Computed values

1. rhombohedral perovskite AlLaO3, nearest-neighbor Si_Al–v_La pair, lowest-energy configuration for each charge state: HSEsol (remark: rough, as the host's stress is far from linear; its two charges lie on unlike sites or axes; not checked against measurements) ∂(ε(-1/-2) − E_VBM)/∂P -3 meV/GPa, rate of change with pressure of EC − ET for the (-1/-2) level -8 meV/GPa
2. alpha-quartz O2Si [#154], nearest-neighbor Sn_Si–H_i pair, lowest-energy configuration for each charge state: DD-r2SCAN (remark: depends on the cell's size; not checked against measurements) ∂(ε(0/-1) − E_VBM)/∂P 87 meV/GPa, rate of change with pressure of EC − ET for the (0/-1) level 42 meV/GPa